Relaxed structures from a DFT study of Mo substituting for Ru at the coincidence interface of RuAl(110) with Si-terminated 3C-SiC(111)

They can include metastable forms and reference structures, such as a clean host or a free molecule. Learned potentials proposed many of the starting structures, and made any amorphous part.

A periodic cell (Al78C80MoRu77Si80), relaxed in r2SCAN with the first 66 atoms held:
316
Lattice="-8.9482 8.4365 0 -5.9655 -12.6547 0 -0.5415 -0.1772 22.9711" pbc="T T T"
Si -8.289 -10.577 20.204
Si -5.266 -9.76 20.234
Si -10.53 -8.459 20.198
Si -4.512 -6.818 20.2
Si -12.781 -6.377 20.186
Si -9.772 -5.571 20.23
Si -6.78 -4.674 20.187
Si -14.988 -4.277 20.176
Si -3.815 -3.89 20.176
Si -11.979 -3.455 20.225
Si -9.026 -2.583 20.207
Si -6.049 -1.75 20.206
Si -3.044 -0.958 20.249
Si -11.249 -0.465 20.199
Si -8.294 0.38 20.213
Si -5.274 1.254 20.211
Si -10.504 2.497 20.154
Si -7.533 3.328 20.23
Si -9.776 5.386 20.202
Si -7.515 -7.658 20.253
C -7.003 -9.369 20.807
C -9.242 -7.257 20.842
C -3.278 -5.556 20.793
C -11.516 -5.171 20.834
C -8.513 -4.281 20.769
C -5.529 -3.414 20.829
C -2.553 -2.675 20.818
C -10.742 -2.168 20.755
C -12.961 -0.067 20.777
C -10.011 0.809 20.804
C -7.011 1.589 20.839
C -9.258 3.713 20.79
C -6.299 4.602 20.774
C -8.579 6.693 20.828
C -6.235 -6.356 20.936
C -13.73 -3.068 20.883
C -7.768 -1.312 20.882
C -4.812 -0.457 20.858
C -1.851 0.372 20.894
C -4.04 2.533 20.858
Ru -6.372 -0.106 22.499
Ru -6.388 -4.475 22.636
Ru -15.377 -4.432 22.608
Ru -3.488 -0.151 22.619
Ru -9.481 -8.559 22.699
Ru -6.478 -8.618 22.744
Ru -3.326 -4.41 22.695
Ru -9.369 -4.341 22.678
Ru -9.439 -0.077 22.74
Al -11.008 1.851 22.734
Al -10.937 -6.439 22.801
Ru -12.351 -4.352 22.76
Al -4.968 -2.362 22.795
Al -2.024 -2.256 22.817
Al -10.909 -2.214 22.808
Al -7.884 -2.237 22.832
Al -7.847 1.945 22.787
Ru -6.439 4.141 22.818
Al -7.944 6.161 22.79
Al -7.885 -10.7 22.891
Al -7.975 -6.51 22.857
Al -4.991 -6.472 22.894
Al -13.923 -2.303 22.874
Ru -12.575 -0.149 22.872
Al -4.851 2.02 22.853
Ru -9.382 3.953 22.886
Al -7.365 -4.18 1.83
Al -4.385 -4.201 1.836
Ru -5.876 -2.082 1.836
Ru -8.896 2.185 1.819
Ru -8.882 6.326 1.836
Ru -5.9 -10.542 1.909
Al -10.316 -8.407 1.903
Al -7.41 -8.406 1.863
Ru -11.856 -6.299 1.897
Ru -8.894 -6.265 1.889
Ru -5.914 -6.299 1.93
Al -13.356 -4.198 1.901
Al -10.401 -4.166 1.91
Ru -11.869 -2.054 1.889
Ru -8.865 -2.082 1.858
Ru -2.93 -2.06 1.864
Al -10.327 0.023 1.906
Al -7.371 0.031 1.86
Al -4.417 0.023 1.851
Al -1.392 0.005 1.889
Ru -11.862 2.107 1.903
Ru -5.875 2.131 1.853
Ru -2.891 2.101 1.904
Al -4.473 -8.416 1.986
Al -10.449 4.259 1.953
Al -7.348 4.252 1.987
Al -7.361 -10.535 4.029
Ru -8.856 -8.415 3.986
Ru -5.916 -8.415 4.023
Al -10.366 -6.297 4.01
Al -7.39 -6.291 4.015
Al -4.401 -6.304 4.035
Ru -14.838 -4.206 3.998
Ru -11.873 -4.192 4
Ru -8.869 -4.179 3.966
Ru -5.88 -4.181 3.96
Ru -2.936 -4.192 4.003
Al -13.353 -2.078 4.033
Al -10.375 -2.072 3.992
Al -7.375 -2.072 3.982
Al -4.389 -2.075 4.005
Al -1.418 -2.088 4.002
Ru -11.855 0.037 4.018
Ru -8.869 0.042 3.976
Ru -5.888 0.026 3.96
Ru -2.9 0.018 3.987
Al -10.361 2.141 4.01
Al -7.404 2.141 3.976
Al -4.398 2.129 3.999
Ru -8.894 4.243 4
Ru -5.871 4.241 3.992
Al -7.399 6.343 3.996
Al -7.384 -4.18 6.045
Al -10.361 -8.409 6.072
Al -7.367 -8.414 6.112
Al -4.405 -8.401 6.119
Ru -11.877 -6.288 6.104
Ru -8.858 -6.297 6.104
Ru -5.889 -6.295 6.147
Al -13.366 -4.182 6.11
Al -10.36 -4.185 6.054
Al -4.388 -4.188 6.114
Ru -11.856 -2.063 6.144
Ru -8.89 -2.069 6.085
Ru -5.874 -2.089 6.102
Ru -2.882 -2.09 6.149
Al -10.362 0.042 6.105
Al -7.383 0.028 6.077
Al -4.384 0.017 6.071
Al -1.406 0.02 6.117
Ru -5.909 2.13 6.08
Ru -2.893 2.12 6.098
Ru -8.88 2.152 6.141
Al -10.378 4.246 6.115
Al -7.381 4.244 6.057
Ru -5.88 -10.518 6.163
Ru -11.851 2.152 6.151
Ru -8.876 6.343 6.151
Ru -8.878 -4.187 8.137
Al -7.407 -2.073 8.118
Al -4.422 2.13 8.095
Al -7.385 -10.534 8.234
Ru -8.866 -8.422 8.161
Al -10.343 -6.302 8.152
Ru -11.829 -4.181 8.168
Ru -5.931 -4.229 8.179
Al -4.367 -2.123 8.239
Al -10.373 -2.036 8.234
Ru -5.856 0.004 8.152
Ru -2.913 -0.014 8.238
Ru -11.863 0.1 8.248
Ru -8.868 0.061 8.206
Al -7.345 2.132 8.24
Ru -8.836 4.257 8.209
Ru -5.916 4.27 8.155
Ru -5.882 -8.371 8.26
Al -7.408 -6.321 8.273
Al -4.404 -6.281 8.291
Ru -14.835 -4.208 8.25
Ru -2.885 -4.181 8.285
Al -13.307 -2.056 8.28
Al -1.391 -2.083 8.343
Al -10.346 2.159 8.315
Al -7.384 6.391 8.294
Al -10.386 -8.399 10.103
Al -7.43 -8.493 10.196
Al -7.503 -4.194 10.182
Al -4.563 -4.214 10.172
Al -13.224 -4.102 10.192
Al -10.296 -4.075 10.194
Ru -5.983 -2.096 10.241
Al -10.39 0.108 10.242
Al -7.261 0.058 10.192
Al -10.168 4.188 10.226
Al -7.328 4.274 10.207
Al -4.402 -8.41 10.291
Ru -11.783 -6.295 10.348
Ru -8.826 -2.037 10.297
Al -4.418 -0.13 10.282
Al -1.48 0.06 10.266
Ru -5.691 2.099 10.327
Ru -2.989 2.118 10.326
Ru -5.866 -10.521 10.357
Ru -9.023 -6.29 10.373
Ru -11.794 -2.037 10.458
Ru -8.734 2.078 10.531
Ru -11.942 2.271 10.651
Ru -6.066 -6.293 10.823
Mo -2.872 -2.335 10.802
Ru -8.768 6.587 10.802
Si -10.409 2.406 12.543
Si -8.308 -10.536 12.604
Si -5.371 -9.771 12.585
Si -4.521 -6.83 12.62
Si -12.753 -6.389 12.554
Si -9.762 -5.516 12.577
Si -15.021 -4.206 12.635
Si -3.88 -3.81 12.649
Si -12.009 -3.3 12.619
Si -9.052 -2.54 12.626
Si -6.07 -1.664 12.574
Si -11.323 -0.589 12.638
Si -5.364 1.322 12.631
Si -7.632 3.244 12.616
Si -9.845 5.421 12.64
Si -10.583 -8.505 12.673
Si -7.603 -7.582 12.652
Si -6.801 -4.633 12.685
Si -3.132 -0.758 12.695
Si -8.338 0.477 12.655
C -6.299 -6.356 13.206
C -3.291 -5.527 13.153
C -11.525 -5.068 13.192
C -2.619 -2.522 13.209
C -6.362 4.57 13.248
C -8.549 6.706 13.177
C -7.079 -9.277 13.285
C -9.331 -7.215 13.288
C -8.539 -4.244 13.284
C -5.575 -3.38 13.299
C -13.764 -2.993 13.304
C -7.798 -1.255 13.265
C -4.856 -0.386 13.299
C -13.048 -0.079 13.272
C -1.83 0.43 13.299
C -10.084 0.738 13.306
C -4.073 2.508 13.349
C -9.332 3.759 13.301
C -10.741 -2.176 13.407
C -7.07 1.65 13.387
Si -3.304 -5.545 15.114
Si -11.529 -5.096 15.122
Si -2.607 -2.551 15.141
Si -8.551 6.699 15.13
Si -7.066 -9.301 15.173
Si -9.302 -7.213 15.181
Si -6.294 -6.372 15.158
Si -8.543 -4.249 15.17
Si -5.57 -3.396 15.171
Si -13.77 -2.99 15.176
Si -10.769 -2.159 15.232
Si -7.802 -1.281 15.165
Si -4.837 -0.421 15.178
Si -13.029 -0.061 15.162
Si -1.836 0.408 15.181
Si -10.05 0.774 15.178
Si -7.06 1.654 15.221
Si -4.069 2.504 15.212
Si -9.312 3.752 15.168
Si -6.329 4.588 15.15
C -5.044 -5.11 15.739
C -6.553 -10.995 15.802
C -8.784 -8.888 15.831
C -5.804 -8.056 15.794
C -11.044 -6.789 15.768
C -8.03 -5.953 15.777
C -13.274 -4.698 15.759
C -10.277 -3.864 15.819
C -7.295 -2.985 15.796
C -4.321 -2.129 15.784
C -12.519 -1.741 15.813
C -1.338 -1.31 15.759
C -9.523 -0.893 15.83
C -6.555 -0.036 15.836
C -3.565 0.805 15.826
C -11.785 1.213 15.773
C -8.811 2.061 15.802
C -5.809 2.92 15.822
C -11.051 4.184 15.75
C -8.059 5.014 15.773
Si -6.548 -10.999 17.687
Si -8.781 -8.887 17.712
Si -5.794 -8.066 17.699
Si -11.034 -6.794 17.672
Si -8.029 -5.959 17.687
Si -5.046 -5.117 17.654
Si -13.264 -4.693 17.664
Si -10.274 -3.857 17.705
Si -7.291 -2.992 17.683
Si -4.314 -2.15 17.682
Si -12.508 -1.739 17.696
Si -1.334 -1.322 17.676
Si -9.523 -0.887 17.697
Si -6.549 -0.035 17.71
Si -3.563 0.803 17.707
Si -11.771 1.208 17.667
Si -8.789 2.056 17.683
Si -5.801 2.923 17.696
Si -11.038 4.17 17.657
Si -8.049 5.004 17.676
C -8.279 -10.594 18.325
C -5.288 -9.768 18.323
C -10.519 -8.472 18.303
C -7.513 -7.633 18.341
C -4.552 -6.798 18.302
C -12.778 -6.379 18.292
C -9.771 -5.553 18.319
C -6.774 -4.696 18.288
C -15.008 -4.266 18.291
C -3.818 -3.847 18.278
C -12.02 -3.444 18.313
C -9.012 -2.584 18.315
C -6.04 -1.732 18.322
C -3.066 -0.899 18.337
C -11.257 -0.473 18.293
C -8.28 0.37 18.325
C -5.289 1.231 18.328
C -10.528 2.475 18.272
C -7.537 3.31 18.313
C -9.782 5.422 18.289

A periodic cell (Al78C80MoRu77Si80), relaxed in r2SCAN with the first 66 atoms held:
316
Lattice="-8.9482 8.4365 0 -5.9655 -12.6547 0 -0.5415 -0.1772 22.9711" pbc="T T T"
Si -8.289 -10.577 20.204
Si -5.266 -9.76 20.234
Si -10.53 -8.459 20.198
Si -4.512 -6.818 20.2
Si -12.781 -6.377 20.186
Si -9.772 -5.571 20.23
Si -6.78 -4.674 20.187
Si -14.988 -4.277 20.176
Si -3.815 -3.89 20.176
Si -11.979 -3.455 20.225
Si -9.026 -2.583 20.207
Si -6.049 -1.75 20.206
Si -3.044 -0.958 20.249
Si -11.249 -0.465 20.199
Si -8.294 0.38 20.213
Si -5.274 1.254 20.211
Si -10.504 2.497 20.154
Si -7.533 3.328 20.23
Si -9.776 5.386 20.202
Si -7.515 -7.658 20.253
C -7.003 -9.369 20.807
C -9.242 -7.257 20.842
C -3.278 -5.556 20.793
C -11.516 -5.171 20.834
C -8.513 -4.281 20.769
C -5.529 -3.414 20.829
C -2.553 -2.675 20.818
C -10.742 -2.168 20.755
C -12.961 -0.067 20.777
C -10.011 0.809 20.804
C -7.011 1.589 20.839
C -9.258 3.713 20.79
C -6.299 4.602 20.774
C -8.579 6.693 20.828
C -6.235 -6.356 20.936
C -13.73 -3.068 20.883
C -7.768 -1.312 20.882
C -4.812 -0.457 20.858
C -1.851 0.372 20.894
C -4.04 2.533 20.858
Ru -6.372 -0.106 22.499
Ru -6.388 -4.475 22.636
Ru -15.377 -4.432 22.608
Ru -3.488 -0.151 22.619
Ru -9.481 -8.559 22.699
Ru -6.478 -8.618 22.744
Ru -3.326 -4.41 22.695
Ru -9.369 -4.341 22.678
Ru -9.439 -0.077 22.74
Al -11.008 1.851 22.734
Al -10.937 -6.439 22.801
Ru -12.351 -4.352 22.76
Al -4.968 -2.362 22.795
Al -2.024 -2.256 22.817
Al -10.909 -2.214 22.808
Al -7.884 -2.237 22.832
Al -7.847 1.945 22.787
Ru -6.439 4.141 22.818
Al -7.944 6.161 22.79
Al -7.885 -10.7 22.891
Al -7.975 -6.51 22.857
Al -4.991 -6.472 22.894
Al -13.923 -2.303 22.874
Ru -12.575 -0.149 22.872
Al -4.851 2.02 22.853
Ru -9.382 3.953 22.886
Al -7.369 -4.177 1.83
Al -4.388 -4.198 1.836
Ru -5.879 -2.078 1.835
Ru -8.9 2.188 1.82
Ru -8.884 6.328 1.836
Ru -5.903 -10.54 1.91
Al -10.32 -8.404 1.905
Al -7.414 -8.404 1.863
Ru -11.859 -6.297 1.896
Ru -8.897 -6.264 1.889
Ru -5.917 -6.297 1.93
Al -13.359 -4.196 1.9
Al -10.402 -4.163 1.91
Ru -11.872 -2.052 1.888
Ru -8.869 -2.078 1.858
Ru -2.933 -2.056 1.862
Al -10.331 0.027 1.905
Al -7.374 0.035 1.858
Al -4.42 0.026 1.851
Al -1.397 0.007 1.888
Ru -11.864 2.111 1.903
Ru -5.877 2.135 1.854
Ru -2.894 2.104 1.905
Al -4.476 -8.413 1.985
Al -10.452 4.262 1.954
Al -7.35 4.256 1.989
Al -7.371 -10.528 4.03
Ru -8.864 -8.41 3.989
Ru -5.923 -8.412 4.022
Al -10.376 -6.291 4.006
Al -7.398 -6.286 4.012
Al -4.402 -6.299 4.031
Ru -14.844 -4.2 3.996
Ru -11.878 -4.185 3.998
Ru -8.875 -4.173 3.967
Ru -5.887 -4.175 3.958
Ru -2.941 -4.184 4.004
Al -13.359 -2.073 4.032
Al -10.378 -2.066 3.992
Al -7.384 -2.066 3.979
Al -4.394 -2.068 4
Al -1.425 -2.082 3.997
Ru -11.861 0.042 4.017
Ru -5.896 0.035 3.957
Ru -2.907 0.026 3.988
Ru -8.875 0.05 3.975
Al -10.37 2.148 4.017
Al -7.411 2.149 3.977
Al -4.402 2.136 4.003
Ru -5.879 4.247 3.997
Ru -8.899 4.251 4.003
Al -7.405 6.349 3.998
Al -7.388 -4.172 6.049
Al -10.37 -8.401 6.078
Al -7.38 -8.406 6.115
Al -4.416 -8.397 6.118
Ru -11.885 -6.281 6.105
Ru -8.873 -6.289 6.096
Ru -5.891 -6.292 6.127
Al -13.374 -4.177 6.109
Al -10.369 -4.177 6.054
Al -4.404 -4.176 6.109
Ru -11.863 -2.055 6.141
Ru -8.897 -2.059 6.091
Ru -5.888 -2.071 6.09
Ru -2.89 -2.079 6.15
Al -7.392 0.041 6.075
Al -4.394 0.029 6.069
Al -1.418 0.029 6.114
Al -10.372 0.055 6.101
Ru -5.921 2.143 6.081
Ru -2.901 2.13 6.109
Ru -8.887 2.164 6.144
Al -10.382 4.252 6.116
Al -7.396 4.257 6.072
Ru -8.891 6.355 6.147
Ru -5.892 -10.515 6.162
Ru -11.868 2.162 6.159
Ru -8.893 -4.17 8.132
Al -7.406 -2.058 8.127
Al -4.435 2.147 8.097
Al -7.403 -10.531 8.242
Ru -8.884 -8.406 8.175
Al -10.356 -6.281 8.158
Al -7.409 -6.295 8.211
Ru -14.857 -4.21 8.246
Ru -11.841 -4.171 8.168
Ru -5.932 -4.204 8.179
Al -4.388 -2.109 8.22
Al -10.384 -2.022 8.236
Ru -5.864 0.023 8.152
Ru -2.927 -0.008 8.242
Ru -11.874 0.107 8.236
Ru -8.877 0.078 8.199
Al -7.358 2.156 8.246
Ru -8.86 4.281 8.237
Ru -5.92 4.285 8.166
Ru -5.903 -8.374 8.257
Al -4.44 -6.277 8.31
Ru -2.897 -4.174 8.267
Al -13.322 -2.052 8.275
Al -1.417 -2.078 8.348
Al -10.358 2.172 8.318
Al -7.398 6.396 8.283
Al -10.393 -8.341 10.126
Al -4.506 -4.165 10.148
Al -7.455 -8.555 10.204
Al -13.25 -4.101 10.184
Al -10.304 -4.064 10.188
Al -7.498 -4.123 10.172
Ru -5.967 -2.078 10.249
Al -10.402 0.107 10.234
Al -7.272 0.075 10.188
Al -10.258 4.216 10.226
Al -7.346 4.282 10.213
Al -4.409 -8.439 10.281
Ru -8.835 -2.01 10.298
Al -4.435 -0.124 10.279
Al -1.49 0.062 10.265
Ru -5.695 2.12 10.332
Ru -3.031 2.11 10.349
Ru -5.876 -10.537 10.365
Ru -11.826 -6.27 10.351
Ru -8.971 -6.229 10.364
Ru -11.808 -2.039 10.457
Ru -8.764 2.096 10.53
Ru -11.972 2.236 10.614
Mo -6.155 -6.308 10.785
Ru -2.89 -2.284 10.849
Ru -8.819 6.553 10.782
Si -10.42 2.404 12.534
Si -8.298 -10.548 12.608
Si -5.356 -9.781 12.595
Si -4.483 -6.853 12.621
Si -12.74 -6.403 12.559
Si -9.758 -5.528 12.575
Si -15.009 -4.209 12.629
Si -3.864 -3.799 12.646
Si -11.999 -3.307 12.616
Si -9.043 -2.548 12.623
Si -6.072 -1.659 12.578
Si -11.317 -0.598 12.641
Si -5.353 1.319 12.63
Si -7.617 3.237 12.614
Si -10.569 -8.522 12.674
Si -7.569 -7.616 12.651
Si -6.798 -4.625 12.662
Si -3.124 -0.786 12.711
Si -8.338 0.468 12.656
Si -9.816 5.426 12.667
C -6.267 -6.356 13.186
C -3.275 -5.515 13.161
C -11.513 -5.078 13.187
C -2.595 -2.534 13.214
C -8.527 6.705 13.176
C -7.065 -9.3 13.301
C -9.31 -7.226 13.272
C -8.534 -4.252 13.283
C -5.562 -3.373 13.291
C -13.751 -3.004 13.309
C -7.797 -1.259 13.272
C -4.844 -0.394 13.294
C -13.033 -0.096 13.292
C -1.823 0.411 13.292
C -10.082 0.736 13.303
C -9.322 3.752 13.296
C -6.348 4.559 13.253
C -10.732 -2.185 13.406
C -7.064 1.64 13.382
C -4.062 2.494 13.358
Si -6.286 -6.375 15.135
Si -3.301 -5.542 15.114
Si -11.519 -5.103 15.122
Si -8.541 6.696 15.135
Si -7.057 -9.311 15.179
Si -9.29 -7.22 15.171
Si -8.539 -4.255 15.165
Si -5.563 -3.397 15.166
Si -13.76 -2.997 15.179
Si -2.6 -2.557 15.162
Si -10.763 -2.165 15.232
Si -7.8 -1.285 15.167
Si -4.829 -0.425 15.179
Si -13.022 -0.068 15.17
Si -1.829 0.4 15.182
Si -10.048 0.771 15.176
Si -7.055 1.648 15.219
Si -4.061 2.497 15.216
Si -9.305 3.746 15.167
Si -6.32 4.581 15.151
C -5.041 -5.111 15.736
C -6.546 -11.006 15.804
C -8.777 -8.894 15.831
C -5.799 -8.059 15.792
C -11.033 -6.796 15.764
C -8.022 -5.959 15.768
C -13.263 -4.704 15.762
C -10.271 -3.869 15.819
C -7.29 -2.99 15.792
C -4.315 -2.133 15.786
C -12.512 -1.748 15.819
C -1.33 -1.316 15.761
C -9.52 -0.895 15.83
C -6.549 -0.041 15.834
C -3.556 0.798 15.828
C -11.78 1.213 15.773
C -8.805 2.057 15.8
C -5.803 2.912 15.823
C -11.042 4.18 15.755
C -8.052 5.009 15.772
Si -5.045 -5.12 17.65
Si -6.544 -11.003 17.689
Si -8.777 -8.889 17.712
Si -5.791 -8.067 17.696
Si -11.028 -6.798 17.67
Si -8.024 -5.963 17.681
Si -13.258 -4.696 17.666
Si -10.27 -3.86 17.705
Si -7.288 -2.996 17.681
Si -4.311 -2.153 17.685
Si -12.504 -1.742 17.699
Si -1.329 -1.325 17.681
Si -9.521 -0.889 17.697
Si -6.545 -0.037 17.71
Si -3.558 0.8 17.709
Si -11.769 1.207 17.667
Si -8.785 2.054 17.683
Si -5.797 2.919 17.696
Si -11.033 4.167 17.661
Si -8.044 5.001 17.676
C -8.275 -10.596 18.325
C -5.285 -9.77 18.323
C -10.515 -8.475 18.303
C -7.51 -7.635 18.341
C -4.549 -6.799 18.301
C -12.773 -6.383 18.291
C -9.766 -5.556 18.318
C -6.771 -4.699 18.287
C -15.004 -4.27 18.292
C -3.815 -3.85 18.277
C -12.016 -3.447 18.315
C -9.009 -2.586 18.314
C -6.038 -1.734 18.321
C -3.062 -0.902 18.338
C -11.255 -0.474 18.294
C -8.277 0.368 18.324
C -5.285 1.228 18.328
C -10.524 2.473 18.273
C -7.533 3.307 18.313
C -9.778 5.42 18.29
